Calculated properties

* In2O3 with an amorphous structure, O atom (of a hydroxyl; neighbours In at 2.22 Å (which has 6 O), In at 2.24 Å (4 O), In at 2.46 Å (6 O); H at 1.004 Å; 1.0 Å from the defect) at interstitial H (charge -1; as a hydroxyl; nearest metals In at 2.5 Å, In at 2.6 Å, In at 2.7 Å, In at 2.8 Å and In at 2.9 Å): HSE06 on r2SCAN geometries (remark: such values missed their lab check; a learned potential made the glass; it may ionize in a larger cell; metals trap two of the electrons, and in HSE06 such forms are almost never as stable as charge +1; includes a lasting rearrangement of the glass) ¹⁷O quadrupolar coupling constant C_Q -3.64 MHz, η_Q 0.28
* sphalerite-type ZnS(110) with a 2:1 mix of molecular and dissociated (SH + H) H2S, totaling one molecule per surface Zn, band of the rock of SH2 bonded to Zn (mixed with the wag of SH2 bonded to Zn; the lower in wavenumber of 2 such; 2 modes per cell) at the reacting site before the step S-H* + HfCl4 → S-HfCl3* + HCl, 1.2 nm² cell: r2SCAN+rVV10 relative weight of the specified vibration in the band 76 %
* Pca2_1 Hf0.5Zr0.5O2(001) ferroelectric capacitor with TaC(110) top and bottom electrodes in short circuit, 8 cation planes thick, ordered alloy, rock-salt TaC strained to fit the film, abrupt single-domain model, polarization counted from cubic fluorite, at the interface that the polarization points toward: r2SCAN+rVV10 (remark: not checked against measurements; the film reconstructed here) area-normalised count of contacts from film hafnium to electrode tantalum 13.9 per nm², length of the shortest contact between hafnium in the film and tantalum in the electrode 3.04 Å, mean interfacial bond length between film Hf and electrode Ta 3.32 Å
* 2H-tungsten(IV) selenide, O-vacancy pair (O(Se)–v(W)), 2H polytype, at the measured lattice, charge -2, C1 but nearly Cs symmetry, local vibrational mode: the highest of 3: DFT-r2SCAN (remark: the ground state's spin is unsure) harmonic ¹⁶O → ¹⁸O isotope shift for the defect O atom -32.2 1/cm
* clean (100)-oriented MgO surface, intact adsorbed Ru(EtCp)2, coverage 0.71 per nm²: r2SCAN on r2SCAN+rVV10 geometries vacuum level with the adsorbate relative to that of the adsorbate-free surface -0.13 eV
* CH2CNCH2 adsorbed on Al/Cu-terminated η2-CuAl(001) (axes b < c < a): r2SCAN+rVV10//rev-vdW-DF2 (remark: the same calculation in rev-vdW-DF2 missed its lab check) formation energy referenced to gas-phase CH4, NH3 and H2 3.60 eV
* α-calcium difluoride, F-H pair (F(i)–H(i)), charge 0, C3v symmetry, local vibrational mode: the 2nd highest of 4, a bend or wag of H across its bond to F, 2-fold degenerate: DFT-r2SCAN kinetic energy distribution (KED) fraction for the H atom in the defect 0.98
* reaction 3 Zr(CH3O)(MeCp)2(CH3)(g) + 2 SiCl4(g) → ZrSi2(s) + 2 ZrCl4(g) + 6 cyclo[C(CH2)CHCHCHCH](g) + 3/2 C2H2(g) + 3 CO(g) + 21/2 H2(g): optB88-vdW//rev-vdW-DF2 (remark: this method missed its lab check, putting depositions too far uphill) electronic contribution to the reaction energy 21.20 eV, free energy change of the reaction at 200 °C, 1 bar of each gas 6.40 eV, free energy change of the reaction at 300 °C, 1 bar of each gas 3.88 eV, free energy change of the reaction at 400 °C, 1 bar of each gas 1.36 eV
* chlorinated α-Al2O3(0001), with 5.1 terminal Cl and 5.1 bridging OH per nm², C atom (in C4H10AlO; bonded to 3 H and Al) of the adsorbed product of the step O-H* + AlMe2(OiPr) → O-AlMe(OiPr)* + CH4, coverage 0.73 per nm²: HSE06 ΔSCF on r2SCAN+rVV10 geometries (remark: its lab check passed, but had no case like this; the product may have lower forms) C 1s binding energy (referenced to the vacuum level of the adsorbate-free surface, calibrated to one measured line) 289.65 eV
* near-interfacial O_i defect in an a-Al2O3/a-SiO2 stack, 4.7 Å into the amorphous Al2O3 from interface 1, bonded to 2 Al + 1 O at charge +1, bonded to 3 Al at charge -2: DFT-r2SCAN (remark: one site in one model; includes a wider rearrangement of the stack; not converged with the cell's size; its depth differs with its charge; the same calculation in HSE06 missed its lab check) disproportionation energy U_eff for 2 D^q → D^(q+1) + D^(q−1), q = 0 1.86 eV
* reaction Rh(MeCp)(chd)* → Rh(chd)* + (MeCp)* on Rh(111) precovered with 7.6 CO per nm², 1.57 nm² cell, chd: 1,3-cyclohexadiene: RPBE//rev-vdW-DF2 (remark: any barrier to entering the layer is left out; the saddle is mainly another motion than the bond's breaking) transition-state energy relative to the gas-phase reactant 1.35 eV
* disilicon dinitride oxide (Si2N2O) (space group Cmc21), B-N pair (B(Si)–N(O)), charge +1, spin 1/2, about C1 symmetry, nucleus: B with 3 N at 1.47 to 1.48 Å, part of the defect, 3.42 Å from the atom with the most spin: r2SCAN on HSE06 geometries ¹¹B quadrupolar coupling constant C_Q 3.31 MHz, Voronoi spin population of the atom 0.000 electrons